First-principles data

SG4 predicts that Ca₂ClN₂ (space group C2/c, #15) has a density of states within about 0.2 eV of the Fermi level of 0.386 states/eV per atom. DFT-HSE06 predicts that AuTi₂Zn (space group I4/mmm, #139) has a density of states within about 0.2 eV of the Fermi level of 0.854 states/eV per atom and a mean Fermi velocity of 4.370 10⁵ m/s. DFT-HSE06 gives Mg₄PbSe₃Te₂ (space group Cm, #8) (remark: without LO-TO splitting) a highest zone-center phonon frequency of 293 cm-1. DFT-r2SCAN gives ScNbV2P2 (space group I4mm) a lowest optical phonon at the zone centre (negative if imaginary) of 146.3 cm⁻¹. r²SCAN+rVV10 gives SSeSi₂Te₂ (space group Cm, #8) a formation energy of -0.33 eV/atom. RPA@r²SCAN gives CuAu-type AgInS₂ a formation energy of -0.60 eV/atom. r²SCAN-L predicts that Mg₂O₄Si (space group P3̄m1, #164) has a formation energy of -2.91 eV/atom. In experiments on Mg2O4Si (Pnma), the formation enthalpy is -2174 kJ/mol (298 K). PET-OMat-S (machine-learned potential) predicts that BeZn4SSe4 (space group R3m) has a lowest optical phonon at the zone centre (negative if imaginary) of 40.93 cm⁻¹. DFT-PBEsol gives CuK₅O₂Te (space group P4/mmm, #123) a formation energy of -1.10 eV/atom. DFT-HSE06 predicts that MoV4 (space group P-1) has a density of states within about 0.4 eV of the Fermi level of 0.966 states/eV per atom. DFT-r2SCAN gives Ag₄MgTi (space group Cmmm, #65) a volume of 17.1 Å³/atom. DFT-PBEsol gives CuMo₂Rh (space group Pmm2, #25) a lowest optical phonon at the zone centre (negative if imaginary) of 99.49 cm⁻¹, an electron-phonon coupling constant λ of 0.554 and an electrons' mean free path at 300 K of 4.595 nm. DFT (LDA) predicts that Cs2ScO6Cl (space group Fm-3m) has a density of states within about 0.2 eV of the Fermi level of 1.347 states/eV per atom. BLYP predicts that HfInIrMg (space group F4̄3m, #216) has a volume of 19.3 Å³/atom. DFT-HSE06 gives AsGa₃N₂ (space group I4̄m2, #119) a theoretical band gap of 0.00 eV. PET-MAD-S 1.6 (machine-learned potential) gives In2Al5P7 (space group R3m) a lowest optical phonon at the zone centre (negative if imaginary) of 37.83 cm⁻¹, a mean lattice thermal conductivity at 300 K of 31.33 W/(m K), a lattice thermal conductivity across the c axis at 300 K of 39.95 W/(m K), a lattice thermal conductivity along the c axis at 300 K of 14.09 W/(m K) and a mean lattice thermal conductivity at 300 K with a single isotope of each element of 31.38 W/(m K). PET-MAD-S 1.6 (machine-learned potential) gives TiNbCN (space group P-3m1) a formation energy of -1.04 eV/atom. GLLB-SC predicts that MgZn2In2Se6 (space group P1) (-1% biaxial strain in the (100) plane) has a theoretical band gap of 2.12 eV. DFT-HSE06 predicts that Y3Li2Ag (space group P4/mmm) has a density of states within about 0.2 eV of the Fermi level of 0.646 states/eV per atom. DFT (LDA) gives CoHfNiSi₃ (space group R3m, #160) (+0.5% biaxial strain in the (0001) plane) a density of states within about 0.2 eV of the Fermi level of 0.364 states/eV per atom, an energy relative to the unstrained cell of 0.517 meV/atom and a mean in-plane stress, positive in tension of 1.346 GPa. rev-vdW-DF2 predicts that hexagonal WC (space group P-6m2) (+0.8% uniaxial strain along [0001]) has a density of states within about 0.2 eV of the Fermi level of 0.136 states/eV per atom, an energy relative to the unstrained cell of 1.832 meV/atom and a uniaxial stress, positive in tension of 7.175 GPa. DFT-PBEsol predicts that Zr2Se (space group P4/nmm) has a resistivity times mean free path, ρλ (along c) of 24.70 10⁻¹⁶ Ω m². DFT-r2SCAN predicts that Ba₂Bi₂CuLi (space group P6̄m2, #187) has a volume of 31.9 Å³/atom. DFT-r2SCAN gives Ba₂Lu₂O₅ (space group P4/mmm, #123) (-3% biaxial strain in the (001) plane) a volume of 16.7 Å³/atom. PET-OMAD-S (machine-learned potential) gives Ta2SiGe (space group P2/m) a shear modulus (Hill average) of 59.04 GPa, a Young's modulus (Hill average) of 159.2 GPa, a Poisson's ratio (Hill average) of 0.348, a longitudinal speed of sound in a polycrystal of 4.591 km/s, a transverse speed of sound in a polycrystal of 2.215 km/s and an elastic Debye temperature of 294.4 K. GFN1-xTB (tight binding) gives beta-Si3N4 (space group P63/m) a lowest optical phonon at the zone centre (negative if imaginary) of 146.0 cm⁻¹. DFT-r2SCAN gives GePb₃S₂Se₄Sn₂ (space group Amm2, #38) (remark: doubtful: the cell and its end members may not have kept one structure) an energy of mixing from Pb2SnSSe2 and Ge2SnSSe2 in the I4mm structure of 1.505 meV/atom. DFT-r2SCAN predicts that HgHfCl6 (space group R-3) has a volume of 25.7 Å³/atom. DFT (LDA) gives BiI₂O₂Y (space group P4mm, #99) a theoretical smallest direct gap of 2.205 eV. DFT-r2SCAN gives Ca2In4Si3Ge (space group Cm) a volume of 24.6 Å³/atom. GW (G0W0 from PBEsol) gives Bi₃O₁₀SbSi₂ (space group P1, #1) a theoretical band gap of 3.78 eV. HSE12 predicts that Cd₇Sn (space group Fm3̄m, #225) (remark: without LO-TO splitting) has a highest zone-center phonon frequency of 127 cm-1.